Simulation summary

| formula | space group | functional | remark | surface band gap as a percentage of the bulk gap at the semi-local level [%] |
|---|---|---|---|---|
| Cu2GaBSe4 | I-4, #82 | derived from a search for surface states (r2SCAN) | may differ on a face or cut of like energy | 81 |
| calcium zirconium oxide CaZr4O9 | C2/m, #12 | derived from a search for surface states (r2SCAN) | may differ on a face or cut of like energy; a learned potential puts a cut that couldn't be used 0.14 J/m² lower; the crystal distorts in a learned potential | 92 |
| ordered Hg0.2Cd0.8S | R3m, #160 | derived from a search for surface states (r2SCAN+rVV10) | may differ on a face or cut of like energy | 100 |
| stannite CuZn2GaSe4 | - | derived from a search for surface states (r2SCAN+rVV10) | may differ on a face or cut of like energy | 100 |
| Mg3Hg2S5 | I-4m2 | derived from a search for surface states (r2SCAN+rVV10) | - | 100 |
| mercury cadmium zinc sulfide Hg2CdZnS4 | I-4, #82 | derived from a search for surface states (r2SCAN+rVV10) | may differ on a face or cut of like energy | 92 |
| Cd2SnSiP4 | I-4, #82 | derived from a search for surface states (r2SCAN) | may differ on a face or cut of like energy | 70 |
| B2 MgO | - | derived from a search for surface states (r2SCAN) | a learned potential puts a cut that couldn't be used 0.75 J/m² lower; the crystal distorts in a learned potential | 55 |
| cubic BaSnO3 | Pm-3m, #221 | derived from a search for surface states (r2SCAN) | - | 35 |
| ZnAlAsS | Pmn2_1, #31 | derived from a search for surface states (r2SCAN) | - | 97 |
| Zn2AlO2N | Cmc21 | derived from a search for surface states (r2SCAN) | - | 95 |
| ordered Mg0.25Cd0.75O | P-43m, #215 | derived from a search for surface states (r2SCAN) | - | 70 |
| Cd5SeS4 | R3m | derived from a search for surface states (r2SCAN) | - | 100 |
| Pb2TeSe | R-3m | derived from a search for surface states (r2SCAN+rVV10) | - | 100 |
| bismuth tin oxide Bi12SnO20 | I23, #197 | derived from a search for surface states (r2SCAN) | may differ on a face or cut of like energy | 93 |
| CdAlSbSe | R3m | derived from a search for surface states (r2SCAN+rVV10) | - | 100 |
| InSiS3 | P-31m, #162 | derived from a search for surface states (r2SCAN+rVV10) | - | 100 |
| barium beryllium nitride BaBe2N2 | I4/mcm, #140 | derived from a search for surface states (r2SCAN+rVV10) | - | 38 |
| magnesium cadmium oxide Mg2CdO3 | Cmc2_1, #36 | derived from a search for surface states (r2SCAN) | may differ on a face or cut of like energy | 88 |
| OsSbS | P2_1/c, #14 | derived from a search for surface states (r2SCAN) | may differ on a face or cut of like energy | 27 |
| orthorhombic CaHfO3 | Pnma, #62 | derived from a search for surface states (r2SCAN) | may differ on a face or cut of like energy | 69 |
| gallium vanadium oxide GaV3O9 | P2_1/m, #11 | derived from a search for surface states (r2SCAN) | a learned potential puts a cut that couldn't be used 0.18 J/m² lower; the crystal distorts in a learned potential | 92 |
| Er2HfS5 | Pnma | derived from a search for surface states (r2SCAN) | 4f levels left out | 100 |
| Cd2GaPN4 | I-4, #82 | derived from a search for surface states (r2SCAN) | may differ on a face or cut of like energy | 69 |
| calcite-type InBO3 | R-3c, #167 | derived from a search for surface states (r2SCAN) | - | 80 |
| strontium oxide SrO3 | Aea2, #41 | derived from a search for surface states (r2SCAN) | may differ on a face or cut of like energy | 98 |
| InP3O9 | P-1 | derived from a search for surface states (r2SCAN) | may differ on a face or cut of like energy | 45 |
| zinc-blende MgSe | F-43m | derived from a search for surface states (r2SCAN) | - | 98 |
| barium platinum sulfide BaPt2S3 | P4_12_12, #92 | derived from a search for surface states (r2SCAN) | may differ on a face or cut of like energy | 0.00 |
| Hg2SiO4 | Pnma | derived from a search for surface states (r2SCAN) | - | 98 |
| rosiaite-type CaSb2O6 | - | derived from a search for surface states (r2SCAN) | - | 93 |
| CaAl2Si2-type BaCd2As2 | - | derived from a search for surface states (r2SCAN+rVV10) | - | 100 |